Calculated properties

- clean Ir(111) surface, band of the symmetric Mo-O stretch of O bonded to Ir and Mo (one mode per cell) at the reacting site after the step MoO2Cl2 → MoO2Cl* + Cl*, 1.0 nm² per periodic cell: DFT (PBEsol) (remark: such values missed their lab check in r2SCAN+rVV10; the product may have lower forms) harmonic wavenumber 797 cm-1
- orthorhombic HfO2 (Pca21), defect pair of titanium incorporated on the hafnium sublattice and the hydrogen interstitial, charge +2, C1 symmetry, local vibrational mode: the highest of 3, mainly a stretch of O-H: HSE06 at r2SCAN's lattice harmonic wavenumber 3626 cm-1